First-principles data

Within DFT (r2SCAN), Zr₆CoNi intermetallic (#38) is found to have a principal component of the electric field gradient at the cobalt site of 6.36 ×10²¹ V/m², an asymmetry parameter of the electric field gradient at Co of 0.10, a Co quadrupolar coupling constant C_Q (absolute value) of 64.6 MHz, a highest Co NQR frequency of 13.8 MHz, a principal component of the electric field gradient at the nickel site of 6.17 ×10²¹ V/m² and an asymmetry parameter of the electric field gradient at Ni of 0.27.